Simulation summary

According to HSEsol, a (11-20)-oriented surface of ordered Mg0.4Zn0.6S0.6Te0.4 [R3m] (8.2 Å thick layer) has an electron affinity of 3.16 eV.

According to HSE, a (001)-oriented surface of Ba3Si2As4 [C2/c] (12.9 Å thick layer) has an electron affinity of 2.69 eV.

At the GGA-PBEsol level, the (100) surface of Hf2Ga2Al [Fdd2] (7.0 Å film) shows a density of states within about 0.2 eV of the Fermi level of 0.709 states/eV per atom.

According to SOGGA11, a neutral vacant Ba site (Va_Ba) in Ba6Ga5O [R-3c] (24 atoms per supercell) (remark: doubtful: the average over energy may be far from the value at the Fermi level itself, and can even change the other way) has a density of states within about 0.4 eV of the Fermi level of 0.439 states/eV per atom.

According to SevenNet-l3i5 (machine-learned potential), PdAgF4 [P2_1/c] has a volume of 14.5 Å³/atom.

According to LDA, a (110)-oriented surface of VNi2Ga [P4/mmm] (7.4 Å thick layer) has a work function of 4.61 eV.

According to optB88-vdW, Ba4ZnAl [P4/mmm] has a density of states within about 0.4 eV of the Fermi level of 0.970 states/eV per atom.

At the GGA-PBEsol level, a (100)-oriented surface of YVGe [P4/nmm] (3.9 Å thick layer) shows a density of states within about 0.2 eV of the Fermi level of 1.197 states/eV per atom, a spin polarisation near the Fermi level of -18.43 % and a largest spin moment on one atom of 0.189 μB.